Simulation summary

Crystal, System, Method, Remark, Result
bare m-ZrO2(-111) surface, "N atom (bonded to 2 C and Si) of intact adsorbed SiH(NMe2)3, θ = 0.75 nm⁻²", r²SCAN+rVV10, -, interatomic distance between bonded N and C atoms 1.44 Å; interatomic distance between bonded N and Si atoms 1.73 Å; height relative to the topmost heavy atom of the surface before adsorption 2.9 Å
"Si(100)-2×1 surface saturated with H–Si–Si–OH dimers, all oriented the same way within a row", "N atom (in a molecule with no bond to the surface; bonded to 2 C and Hf; one of 3 alike) of intact adsorbed HfCp(NMe2)3, θ = 0.85 nm⁻²", r²SCAN+rVV10, "the surface is metastable, as it has a lower form", interatomic distance between bonded N and C atoms 1.45 Å; interatomic distance between bonded N and Hf atoms 2.03 Å; height relative to the topmost heavy atom of the surface before adsorption 4.6 Å
uncovered (110) face of molybdenum, "N atom (bonded to 2 C and W, and to Mo of the surface) of intact adsorbed W(NtBu)2(NMe2)2, θ = 0.65 nm⁻²", r²SCAN+rVV10, "partly dissociated, with a bond stretched by over 18%; at best metastable, as a reacted form is lower", interatomic distance between bonded N and C atoms 1.46 Å; interatomic distance between bonded N and W atoms 2.47 Å; bond length between adsorbate N and surface Mo 2.17 Å; height relative to the topmost heavy atom of the surface before adsorption 2.3 Å
uncovered (111) face of platinum, "N atom (in C6H18HfN3; bonded to 2 C and Hf; one of 2 alike) of the adsorbed product of the step Hf(NMe2)4 → Hf(NMe2)3* + NMe2*, θ = 0.94 nm⁻²", r²SCAN+rVV10, the program warned about the relaxation's electronic state; the product may have lower forms, interatomic distance between bonded N and C atoms 1.45 Å; interatomic distance between bonded N and Hf atoms 2.05 Å; height relative to the topmost heavy atom of the surface before adsorption 3.7 Å
α-cristobalite SiO2 (101) with silanol number αOH = 4.9 nm⁻² (single silanols), "N atom (in C4H12NO3Si; bonded to 2 C and Si; accepting an H bond from O) of the adsorbed product of the step O-SiH2(NEt2)* + O3 → O-SiH(NEt2)(OOOH)* (earlier: SiH2(NEt2)2 binds at O-H and loses NEt2 as HNEt2), θ = 0.61 nm⁻²", r²SCAN+rVV10, the product may have lower forms, interatomic distance between bonded N and C atoms 1.48 Å; interatomic distance between bonded N and Si atoms 1.72 Å; d(H···A) of the H-bond accepted from O 1.77 Å; height relative to the topmost heavy atom of the surface before adsorption 1.8 Å
clean (100)-oriented TiN surface, "N atom (in C6H14N; bonded to 2 C, and to Ti of the surface) of the adsorbed product of the step SiH3* → SiH2* + H* (earlier: SiH3(NiPr2) dissociates at its bond to NiPr2), θ = 0.86 nm⁻²", r²SCAN+rVV10, the product may have lower forms, interatomic distance between bonded N and C atoms 1.47 Å; bond length between adsorbate N and surface Ti 1.94 Å; height relative to the topmost heavy atom of the surface before adsorption 2.2 Å
"hydroxylated wurtzite ZnO(0001), with 5.6 bridging OH per nm²", "N atom (bonded to 2 C and Hf; one of 2 alike) of intact adsorbed Hf(NMe2)4, coverage 0.92 per nm²", r²SCAN+rVV10, the slab has an unscreened polarization field; a bond of the surface opens, interatomic distance between bonded N and C atoms 1.45 Å; interatomic distance between bonded N and Hf atoms 2.09 Å; height relative to the topmost heavy atom of the surface before adsorption 3.2 Å
bare Ir(111), "N atom (bonded to 2 C and Al) of intact adsorbed Al(NMe2)3, coverage 0.98 per nm²", r²SCAN+rVV10, -, interatomic distance between bonded N and C atoms 1.44 Å; interatomic distance between bonded N and Al atoms 1.81 Å; height relative to the topmost heavy atom of the surface before adsorption 3.7 Å
amorphous Al2O3 bearing 7.2 OH groups per square nanometer, "N atom (bonded to C and W) of intact adsorbed W(NtBu)2(NMe2)2, θ = 0.45 nm⁻²", r²SCAN+rVV10, "one small patch, and a learned potential made the glass; the surface is metastable, as it has a lower form; at best metastable, as a reacted form is lower", interatomic distance between bonded N and C atoms 1.45 Å; interatomic distance between bonded N and W atoms 1.74 Å; height relative to the topmost heavy atom of the surface before adsorption 2.1 Å
"bare NiSi(010), in the setting Pnma, whose b is the shortest axis", "N atom (bonded to 2 C and Si, and to Si of the surface) of intact adsorbed SiH3(NMe2), coverage 0.89 per nm²", r²SCAN+rVV10, "the thin slab distorts; the surface is metastable, as it has a lower form", interatomic distance between bonded N and C atoms 1.48 Å; interatomic distance between bonded N and Si atoms 1.87 Å; bond length between adsorbate N and surface Si 1.95 Å; height relative to the topmost heavy atom of the surface before adsorption 2.0 Å